1. loss of a C atom from CCCCC* to the Ir(111) surface, leaving CCCC* + C*: harmonic transition-state theory on rev-vdW-DF2 (remark: this method missed its lab check on barriers) log10 of the forward rate constant in s⁻¹ at 200 °C -0.7, log10 of the forward rate constant in s⁻¹ at 300 °C 1.6, log10 of the forward rate constant in s⁻¹ at 400 °C 3.2, log10 of the backward rate constant in site⁻¹ s⁻¹ at 300 °C and unit coverages 1.2
2. Si(100)-(2×1), with one F on each dimer atom, etch step (*Si)2(*SiF)Si• + CHF3(g) → (*Si)2(*SiF)SiF + CHF2(g) (the dangling bond taking F from CHF3), 1.18 nm² cell: HSE06-D3(BJ)//r2SCAN+rVV10 (remark: not checked against measurements) adsorption energy of the reactant in the initial state, negative when bound -0.23 eV, reaction energy from the separated reactants to the separated products -0.12 eV, final-state energy before desorption, relative to the separated reactants -0.35 eV, E_des of the gaseous product 0.23 eV
3. gas-phase dissociative ionization e⁻ + InMe2(OH2) → InMe2 + H2O⁺ + 2 e⁻: CCSD(T)//ωB97X-D3(BJ) (remark: not checked against measurements) 0 K thermochemical limit for the reaction 12.83 eV
4. low-density a-InGaZnO4 model with ρ = 5.53 g·cm⁻³, Zn atom (bonded to 4 O; 3.84 Å from the defect) at interstitial H (charge -1; as H on metal; nearest metals Ga at 1.7 Å, Zn at 1.8 Å, Zn at 2.1 Å, Zn at 3.3 Å and Ga at 3.7 Å): LAK on r2SCAN geometries (remark: such values missed their lab check; a learned potential made the glass; usually not the lowest form at this charge; includes a lasting rearrangement of the glass) C_Q(⁶⁷Zn) -26.6 MHz
5. charge-compensated Ba-doped tetragonal ZrO2 (P42/nmc) with Ba on 3.12% of cation sites and vacancies on 1.56% of O sites, -2% biaxial strain relative to the polar phase's (111) plane, lowest-energy orientation for this phase, one Zr31BaO63 SQS cell: LDA (remark: the same calculation in r2SCAN+rVV10 missed its lab check) mean static dielectric constant at fixed strain 39.7, zero-frequency out-of-plane permittivity, strain-clamped, with the fourfold axis roughly 55° from the film normal 45.1, lowest principal clamped static permittivity ε^S 23.1, intermediate principal clamped static permittivity ε^S 38.3, largest principal static εr at constant strain 57.6
6. aqueous cleavage of the Si-O bond of Si(OH)3-OC2H5 (a cluster model of deposited SiO2) by HF2⁻, 3 added explicit waters, c(etchant) = 1 mol/L, along the associative path: ωB97M-V/C-PCM//B3LYP-D4 (remark: this method missed its lab check; the change with temperature is unreliable) log₁₀(k_TST/s⁻¹) per bond (80 °C, [etchant] = 1 M) 3.7
7. wet-etch step in which aqueous HF2⁻ breaks the Si-O bond of the SiO2 cluster model SiF3-OSiF3, 3 added explicit waters, c(etchant) = 1 mol/L, along the associative path: r2SCAN-D4/SMD//B3LYP-D4 (remark: this method missed its lab check) Gibbs energy of the fourth transition state relative to the separated reactants (Si-F forms and H transfer, 25 °C) -36.7 kJ/mol, ΔG(separated reactants → adduct Int4) at 25 °C -65.4 kJ/mol, Gibbs energy of the fifth transition state relative to the separated reactants (Si-O breaks and H transfer, 25 °C) -50.0 kJ/mol, relative free energy of the product complex (PC) at 25 °C, with the sum of the isolated reactants set to zero -72.9 kJ/mol
8. Al5Mo in R-3c, #167, C interstitial (C_i): PBEsol (remark: not checked against measurements) E_f − E_f,min for C sites, Al-rich limit bounded by zero native defect formation energy 0.20 eV, E_f − E_f,min for C sites, Mo-rich limit bounded by zero native defect formation energy 0.00 eV, formation energy above that of the most favorable C site, for chemical potentials at the middle of their allowed range 0.00 eV
9. reaction Hf(N(CH3)2)(NH)* → Hf(N(CH3)2)* + NH* on Hf/N-terminated HfN(100): harmonic transition-state theory on rev-vdW-DF2 (remark: this method missed its lab check on barriers; the program warned about an electronic state) log10 of the forward rate constant in s⁻¹ at 200 °C -12.5, log10 of the forward rate constant in s⁻¹ at 300 °C -8.0, log10 of the forward rate constant in s⁻¹ at 400 °C -4.9, log10 of the backward rate constant in site⁻¹ s⁻¹ at 300 °C and unit coverages 11.8
10. reaction Al(MeCp)Cl* → Al(MeCp)* + Cl* on Al/Sc-terminated Al3Sc(111): rev-vdW-DF2 (remark: this method puts whole depositions too far uphill) reaction energy with each species adsorbed separately -0.15 eV
11. 4H-SiC, Si-site B (BSi), Wyckoff 2b site, 4-fold coordinated by C, mean neighbour distance 1.89 Å: r2SCAN with HSE06 band edges + a hydrogenic model with r2SCAN's band mass (remark: the host's gap may be too narrow; this method missed its lab check) (0/−1) level relative to the valence band maximum 0.15 eV, (0/−1) level's depth below the conduction band minimum 2.99 eV; vs measured: SiC (4H, P63mc): defect level above the valence band = 285 meV, or 0.285 eV (for B, acceptor), defect level above the valence band = 0.35 eV (for B, acceptor, shallow level)
12. Ag in place of one Ta atom 1.3 Å below the Al-terminated Al3Ta(110) surface, Ag relaxes off the site: rev-vdW-DF2 vertical position of Ag above the clean surface's outermost atoms 0.08 Å, Ag offset from the lattice site 1.34 Å, d_min(Ag–Al) 2.66 Å, Bader effective charge of Ag -1.02 e, max. host atom displacement 0.22 Å
13. gaseous Hf(CH2SiMe3)Cl3, name: trichloro(trimethylsilylmethyl)hafnium: r2SCAN-D4//ωB97X-D3(BJ) (remark: not checked against measurements) ionisation energy (vertical) 9.34 eV, adiabatic ionization potential with rearrangement of the cation 8.73 eV, VEA 0.25 eV, EA_ad 0.80 eV, negative-ion vertical detachment energy 1.93 eV
14. isolated neutral Tc–Hg atom pair, best candidate found for the electronic ground state: scalar-relativistic r2SCAN energy of the highest occupied orbital at an internuclear distance of 0.9 Å -4.28 eV, energy of the highest occupied orbital at an internuclear distance of 1 Å -4.37 eV, energy of the highest occupied orbital at an internuclear distance of 1.1 Å -4.50 eV, energy of the highest occupied orbital at an internuclear distance of 1.2 Å -4.57 eV, energy of the highest occupied orbital at an internuclear distance of 1.3 Å -4.44 eV, energy of the highest occupied orbital at an internuclear distance of 1.4 Å -4.25 eV
15. W in Im-3m, #229, under [110] uniaxial compressive stress: r2SCAN σ_true (compression positive) at compressive strain ε = 11.2% 39.5 GPa, σ_true (compression positive) at compressive strain ε = 12% 39.4 GPa, σ_true (compression positive) at compressive strain ε = 12.5% 38.6 GPa, σ_true (compression positive) at compressive strain ε = 13% 36.7 GPa, σ_true (compression positive) at compressive strain ε = 14% 29.6 GPa
16. bixbyite Sc2O3, Sc-site Cu (CuSc), 8a site, CN = 6 (O), d_avg = 2.12 Å: r2SCAN with HSE06 band edges (remark: less sure for a partly filled d or f shell; the carriers may be the host's own; a charge may not be stable; the host's gap may be too narrow; this method missed its lab check) (+2/+1) level relative to the valence band maximum 0.54 eV, (+2/+1) level's depth below the conduction band minimum 5.16 eV